| Crystal | Symmetry | System | Theory | Remark | Result |
|---|---|---|---|---|---|
| Ir(111) with a quarter monolayer of O adsorbed at fcc hollows in a (2×2) pattern | - | surface Ir atom (bonded to H and 9 Ir, and to Si of the adsorbate; 1.1 Å below the adsorbate-free surface's top heavy atom) beside reacted SiH4 (split into SiH2 (on Ir and O) and 2 × H (on Ir)), θ = 0.98 nm⁻² | RPBE ΔSCF on r²SCAN+rVV10 geometries | its lab check passed, but had no case like this; other products may be lower | BE(Ir 4f7/2) relative to the Fermi edge with single-line experimental calibration 60.71 eV; ΔE_B(Ir 4f7/2) relative to the substrate line -0.10 eV |
| Pt₃Si | Pnma, orthorhombic | relaxed using the r2SCAN functional, c the shortest axis and b the longest | HSE06 + Boltzmann transport with a constant mean free path | the same calculation in r2SCAN missed its lab check; a component's sign depends on the scattering that is assumed | ordinary low-field Hall coefficient R_H for B ∥ a at 295 K (negative for electrons) 5.86 ×10⁻¹⁰ m³/C; initial slope dρ_H/dB of the ordinary Hall resistivity for B ∥ b at 295 K (negative if electron-like) -4.52 ×10⁻¹⁰ m³/C; initial slope dρ_H/dB of the ordinary Hall resistivity at 295 K for B ∥ c (negative if electron-like) 9.90 ×10⁻¹⁰ m³/C; direction-averaged initial slope dρ_H/dB of the ordinary Hall resistivity at 295 K (negative if electron-like) 3.75 ×10⁻¹⁰ m³/C |
| the reaction Si(CH3)(N(C(CH3)(NCH(CH3)2))(CH(CH3)2))* → iPr-amd* + SiCH3* on Co(0001) | - | iPr-amd: N,N'-diisopropylacetamidinate | RPBE//rev-vdW-DF2 | - | energy barrier for the surface reaction from the adsorbed initial state 0.43 eV |
| amorphous InGaZnO₄ | - | Ga atom (neighbours O at 1.84, 1.85 and 1.87 Å; H at 1.57 Å; nearest metal Zn at 2.96 Å; 1.57 Å from the defect) at an O vacancy holding one H (charge +1; as H on metal; the missing O was bonded to 1 In, 1 Ga and 2 Zn; nearest metals Ga at 1.9 Å, In at 2.3 Å, Zn at 2.6 Å, Zn at 3.1 Å and In at 3.6 Å) | r²SCAN ΔSCF | not checked against measurements; a learned potential made the glass; includes a lasting rearrangement of the glass; without the cell's charged background, about 0.2 eV higher per unit of positive charge | Ga 2p XPS binding energy shift vs. the mean over Ga atoms in the defect-free film -0.15 eV |
| amorphous SiBCN with 8 at.% H (Si₂₈B₂₄N₅₄C₈H₁₀ model) | - | reaction Si-C + H2 → Si-H + H-C of one molecule with one Si-C bond, at one 1.77 Å bond picked for a low transition state and for a low product, with the attacked Si bonded to 2 N and 1 C, and the leaving C to 1 B and 2 Si at angles of 110° and 117° to the bond | r²SCAN+rVV10 | this method missed its lab check on reaction energies; the glass is a bond-switching model; other bonds change too; this glass's gap and easiest reactions may be those of defects; the attacked bond doesn't fully break | energy change on reaction, starting from the free gas and the gas-free glass (negative when favoured) -2.02 eV |
| polar orthorhombic (Pca21) ZrO2 with B on 6.25% of the cation sites and compensating vacancies on 1.56% of the O sites | - | stress-free, one quasi-random Zr30B2O63 cell, single domain, axis 1 the long one and 3 along the polarization as counted from fluorite | DFT-r2SCAN | not checked against measurements | piezoelectric strain coefficient d33 0.4 pm/V; piezoelectric strain coefficient d31 -2.7 pm/V; piezoelectric strain coefficient d32 -3.1 pm/V; piezoelectric strain coefficient d15 -2.8 pm/V; piezoelectric strain coefficient d24 9.2 pm/V; d33,f with in-plane substrate clamping, along c -1.57 pm/V |
| amorphous indium gallium zinc oxide with an atomic ratio of In:Ga:Zn = 3:1:2 | - | In atom (bonded to 6 O; 3.98 Å from the defect) at interstitial H (charge -1; as a hydroxyl; nearest metals Ga at 2.4 Å, In at 2.6 Å, Zn at 2.7 Å, In at 2.7 Å and In at 2.9 Å) | LAK on r²SCAN geometries | such values missed their lab check, which had only other elements; a learned potential made the glass; metals trap two of the electrons, and in HSE06 such forms are almost never as stable as charge +1; includes a lasting rearrangement of the glass | ¹¹⁵In quadrupolar coupling constant C_Q -138 MHz |
| amorphous Al₂O₃ with 7.2×10¹⁴ OH/cm² | - | reaction MoCl5 → MoCl4* + Cl* at a full inhibitor layer of butyl(dimethylamino)dimethylsilane (bound by SiMe2(nBu)(NMe2) + H* → SiC6H15* + C2H7N; 2.7 per nm²), less one molecule per cell,, simulation cell cross-section 1.11 nm² | HSE06-D3(BJ)//r²SCAN+rVV10 | not checked against measurements; an unconfirmed saddle; one patch of a glass that a learned potential made; the reference layer relaxed to a lower form; the slab has a lower form | ΔE_TS (vs. separated reactants) -0.19 eV; activation barrier from the adsorbed state 1.13 eV; ΔE_TS, inhibited minus uninhibited surface, each at its best site 1.77 eV |
| HfF₃ + CH₃F abstraction channel of the gas-phase HfF₄ + CH₃ reaction | - | - | PW6B95-D3(BJ)//ωB97X-D3(BJ) | the same calculation in ωB97M-V missed its lab check on transition metals' reaction enthalpies; strong spin-orbit coupling is left out | ΔH_rxn at 298 K 187.9 kJ/mol |
| substrate-free Hf₀.₅Zr₀.₅O₂ film with a thickness of 8 cation layers, cut parallel to the (011) plane of the polar Pca21 crystal | - | polar along c, alternating Hf/Zr cation planes, 37 Å² surface cell with 1 O per face exchanged for 2 Cl each, faces named after the polarization direction as cut | r²SCAN+rVV10 | not checked against measurements; the film left that phase as it relaxed, and what it became depends on the search | cation sublattice layer spacing L7–L8 (L1 at the positive face of the polarization P) 1.538 Å |
| amorphous Si3N4 with 4.3 NH2 and 4.3 NH per nm² | - | reaction N-H* + MoCl5 → N-MoCl4* + HCl at a full inhibitor layer of acetic acid (bound by AcOH + NH2* → C2H3O2* + NH3; 4.3 per nm²), less one molecule per cell,, 1.16 nm² cell, gas at 10 Pa | transition-state theory on r²SCAN+rVV10 | not checked against measurements; a higher saddle may lie on the way; from a constrained structure, not a true saddle; its edge-sharing tetrahedra may be unusually reactive; one patch of a glass that a learned potential made; the by-product is still bonded; the slab has a lower form; with estimated vibrations | base-10 logarithm of the per-site net rate in s⁻¹ at 250 °C, assuming no competing reactions 4.1; base-10 logarithm of the per-site net rate in s⁻¹ at 400 °C, assuming no competing reactions 3.9; base-10 logarithm of the per-site net rate in s⁻¹ at 550 °C, assuming no competing reactions 3.2 |
| V_O–H complex near the a-Al₂O₃/bixbyite In₂O₃(001) interface | - | distance to interface 1: 2.4 Å, bixbyite In₂O₃ side | DFT-r2SCAN | one site in one model; shallow levels aren't counted; the passivant doesn't stay bonded at the defect; its depth differs with its charge | charge state of lowest formation energy with E_F at the VBM of In₂O₃ in the bixbyite structure 3 e; ground-state defect charge q for ε_F at the conduction-band minimum of In₂O₃ (bixbyite) 1 e |
| adsorbed CH₃ on Ru(101̄5) | - | - | rev-vdW-DF2 | - | zero-point energy change on adsorption (ΔZPE) 0.11 eV; total net Bader charge summed over the adsorbate atoms -0.28 e; ΔWF on adsorption, 1.35 nm² per adsorbate -0.13 eV; top harmonic vibrational frequency of the adsorbed species 3009 cm⁻¹ |
| t-phase Hf₀.₅Zr₀.₅O₂ (space group P42/nmc) | - | in-plane lattice fixed to the polar phase's (001) plane at 0% biaxial strain, most stable orientation of this phase, one Hf₁₆Zr₁₆O₆₄ special quasirandom structure | r²SCAN+rVV10 | - | average QTAIM atomic charge of Hf 2.74 e; average QTAIM atomic charge of Zr 2.70 e; average QTAIM atomic charge of O -1.36 e |
| CCCCC* dissociation into CCCC* and C* on the Al/Sc-terminated Al₃Sc(111) surface | - | - | rev-vdW-DF2 | not checked against measurements; an adsorbed atom has sunk below the surface | ΔE_r (each adsorbed species calculated separately) -0.13 eV |
| the reaction MoOCl4(g) + 2 CH3CH2OH(g) → Mo(s) + 2 CH3CHO(g) + 1/2 O2(g) + 4 HCl(g) | - | - | ωB97M-V with measured sublimation enthalpies | this method missed its lab check | enthalpy of reaction at 298 K 2.71 eV |
| ZB indium phosphide | - | Fe_{In} | DD-RSH-CAM | this method missed its lab check on levels | emission FWHM at 300 K for electron capture in charge state 0 0.25 eV |
| otherwise clean buckled-dimer Ge(100)-p(2×2) slab with adsorbed atomic N | - | θ = 0.78 nm⁻² | rev-vdW-DF2//r²SCAN+rVV10 | the same calculation in r2SCAN+rVV10 missed its lab check; the gap nearly closes, so it's sensitive to the cell and method; a bond of the surface opens | E_ads (negative for stable adsorption) -4.21 eV; adsorption energy with respect to 1/2 N₂(g) 0.94 eV |
| ZnF₂ (110) | - | top Zn atom (originally bonded to 5 F) carrying 1 OCH3 (the surface has 1 F fewer), 1.65 nm^2 surface supercell | r²SCAN+rVV10 | - | atomic charge of Zn from Bader analysis 1.48 e; total net charge on the ligands (Bader) -0.60 e; outward shift of the Zn atom 0.00 Å; minimum Zn-surface bond length 1.96 Å; number of unbroken bonds between the Zn atom and the surface 4 |
| diamond cubic silicon | - | Mnᵢ, N↑ − N↓ equivalent to 5 μB at q = +2 and 4 μB at q = +1 | DD-r²SCAN | - | configuration coordinate displacement ΔQ for the +2/+1 transition 0.92 amu^½ Å; ΔR_max between charge states +2 and +1 0.07 Å |
| shorted metal/Al₀.₇₅Sc₀.₂₅N/metal structure ((0001)-oriented wurtzite film, Co(0001) electrodes) | - | 8 cation planes thick, ordered alloy with zigzag chains of the rarer cation, hcp Co strained to fit the film, abrupt single-domain model, at the interface that the polarization points away from | r²SCAN+rVV10 | not checked against measurements; an electrode reconstructed | density of atomic contacts across the interface between film-side Sc and electrode-side Co 11.1 per nm²; shortest distance from a film scandium atom to an electrode cobalt atom 2.70 Å; mean contact distance between the film's scandium and the electrode's cobalt atoms 2.97 Å |
| Al₃Ni₂ | P3̄m1, trigonal | 0.2 at.% Ni-rich | r²SCAN + dilute-defect thermodynamics | this method missed its lab check on diffusion in compounds | effective activation energy for Al-vacancy-mediated diffusion in the basal plane at 300 °C (formation + migration) 3.36 eV; effective activation energy for Ni-vacancy-mediated diffusion in the basal plane at 300 °C (formation + migration) 3.97 eV; effective activation energy for Ni interstitial-mediated diffusion in the basal plane at 300 °C (formation + migration) 2.67 eV |
| Y on Se's site in free-standing monolayer 2H-MoSe2 | - | - | DFT-HSE06 | a lower bound, as the guest's own compounds aren't counted; not checked against measurements | uncharged-defect formation energy (Mo-rich, μ_Y from bulk hcp Y) 0.14 eV; uncharged-defect formation energy (Se-rich, μ_Y from bulk hcp Y) 1.29 eV |
| La3Cu4P4O2 | I4/mmm | r2SCAN structure | DFT-HSE06 | - | average Fermi velocity 6.03 ×10⁵ m/s |
| AlH(CH₃)₂Cl* + NiCl* -> Al(CH₃)₂Cl* + NiHCl* on Al/Ni-terminated NiAl (110) | - | - | RPBE//rev-vdW-DF2 | this method puts whole depositions too far uphill | ΔE_r (each adsorbed species calculated separately) -0.61 eV |
| the reaction Al(CH3)ClI* → Al(CH3)I* + Cl* on Al-terminated θ-CuAl2(001) | - | - | harmonic transition-state theory on RPBE//rev-vdW-DF2 | - | log10 of the rate constant of the forward reaction in s⁻¹ at 200 °C 9.5; log10 of the rate constant of the forward reaction in s⁻¹ at 300 °C 10.2; log10 of the rate constant of the forward reaction in s⁻¹ at 400 °C 10.6; lg(k_rev/s⁻¹) at 300 °C, site-normalised, unit coverages 10.0; log10 of the reactive sticking coefficient at 300 °C 0.0 |
| clean Si(001)-(2×1) with the top three layers replaced by Ge | - | reaction Si2H6(g) → SiH3* + SiH3* (dissociative adsorption; the two halves go to the two atoms of one dimer) at whichever two nearby dimer atoms give the lowest path (bare Ge and bare Ge), periodic surface cell, 2.36 nm² | transition-state theory on rev-vdW-DF2//r²SCAN+rVV10 | r2SCAN+rVV10 missed its lab check on barriers | common logarithm of the barrier-crossing frequency per free site, in s⁻¹, from the gas at 1 Torr and 400 °C -2.9; common logarithm of the barrier-crossing frequency per free site, in s⁻¹, from the gas at 1 Torr and 600 °C -1.8; common logarithm of the barrier-crossing frequency per free site, in s⁻¹, from the gas at 1 Torr and 800 °C -1.0; common logarithm of the barrier-crossing frequency per free site, in s⁻¹, from the gas at 1 Torr and 1000 °C -0.5; log10 of the rate constant in s⁻¹ from the adsorbed state at 400 °C 4.4; log10 of the rate constant in s⁻¹ from the adsorbed state at 600 °C 6.2 |
| oxidation of GeHF₂–SiH₃ (SiGe model cluster) at the Ge–Si bond by CH3COOOH(aq) | - | 3 more waters included explicitly, 1 mol dm⁻³ etchant, oxidation proceeds stepwise | ωB97M-V/C-PCM//B3LYP-D4 | this method missed its lab check; in ωB97M-V/SMD it lies below a neighboring minimum, so is no barrier from that side | free energy of TS1 (Si–O formation with H transfer) relative to the isolated reactants at 25 °C 75.9 kJ/mol |
| hafnon (hafnium silicate) | - | Vac_{Hf}, N↑ − N↓ equivalent to 1 μB at q = +1 and 0 μB at q = 0 | HISS | such values missed their lab check | Franck–Condon energy E_FC in final charge state +1, from the ground-state geometry of initial charge state 0 1.57 eV; electron–phonon coupling strength (Huang–Rhys factor) in charge state +1, from the geometry of charge state 0 38; effective phonon energy at charge +1, +1/0 configuration coordinate 37 meV; Franck–Condon energy E_FC in final charge state 0, from the ground-state geometry of initial charge state +1 1.68 eV; electron–phonon coupling strength (Huang–Rhys factor) in charge state 0, from the geometry of charge state +1 34; effective phonon energy at charge 0, +1/0 configuration coordinate 45 meV |
| H loss from CH₃CHCH₂* to give CH₃CHCH* and H* on the N-terminated (101̄1) facet of epsilon-TaN | - | - | rev-vdW-DF2 | - | stretched C-H bond length in the TS geometry (bond breaking) 1.36 Å; transition-state imaginary-mode wavenumber with immobile slab atoms, sign dropped 483 cm⁻¹; net QTAIM charge on the adsorbate in the transition state -0.87 e; ZPVE correction to the forward barrier height -0.12 eV |
| elementary step Al(C₂H₅)(CH₃)* + * → Al(C₂H₅)* + CH₃* on Al-terminated Al₃Ti(110) | - | - | optB88-vdW//rev-vdW-DF2 | the same calculation in rev-vdW-DF2 missed its lab check; no saddle, as the path falls straight to the products; the top lies below the separated reactants or products | peak energy of the proposed reaction pathway with respect to the adsorbed reactant 0.07 eV |
| C dangling bond (backed by three Si, a C adatom over a second-layer C) near the interface of SiO2 on the polar faces of 4H-SiC (model 2) | - | 0.4 Å into a-SiO₂ from interface 1, SiO₂/4H-SiC(0001) (Si face) | HISS | one site in one model; one charge is only metastable; the same calculation in HSE06 missed its lab check | thermodynamic transition level ε(0/-1) relative to the 4H-SiC valence band maximum 3.91 eV |